Crystal; System; Theory; Remark; Quadrupole coupling C_Q of ¹⁷O [MHz]
amorphous-phase InGaZnO4; "O atom (bonded to 2 In and 2 Zn; 2.65 Å from the defect) at interstitial H (charge +1; as a hydroxyl; nearest metals Ga at 2.4 Å, Zn at 2.5 Å, Zn at 2.7 Å, Zn at 2.8 Å and Ga at 2.9 Å)"; LAK on r2SCAN geometries; "such values missed their lab check; a learned potential made the glass; includes a lasting rearrangement of the glass; the sign means little, as η is near 1"; -2.62
amorphous multicomponent oxide with In, Ga and Zn cations in a mole ratio of 3:1:2; "O atom (bonded to 1 In, 2 Ga and 1 Zn; 3.11 Å from the defect) at an O vacancy (charge +2; the missing O was bonded to 2 In and 1 Ga; nearest metals In at 2.2 Å, In at 2.5 Å, Ga at 3.0 Å, Ga at 3.1 Å and In at 3.3 Å)"; HSE06 on r2SCAN geometries; "such values missed their lab check; a learned potential made the glass; includes a lasting rearrangement of the glass"; -3.92
amorphous multicomponent oxide with In, Ga and Zn cations in a mole ratio of 1:1:2; "O atom (bonded to 1 In, 1 Ga and 2 Zn; 3.83 Å from the defect) at interstitial H (charge -1; as H on metal; nearest metals Zn at 1.7 Å, Zn at 1.9 Å, In at 2.2 Å, Zn at 2.7 Å and Ga at 3.5 Å)"; LAK on r2SCAN geometries; "such values missed their lab check; a learned potential made the glass; usually not the lowest form at this charge"; 2.85
amorphous ternary oxide containing gallium and zinc in a mole ratio of 5 to 1; O atom (bonded to 2 Ga and 1 Zn at 1.82 to 1.91 Å), undefected host, quenched structure no. 1; r2SCAN with semicore states; "such values missed their lab check; a learned potential made the glass"; 5.85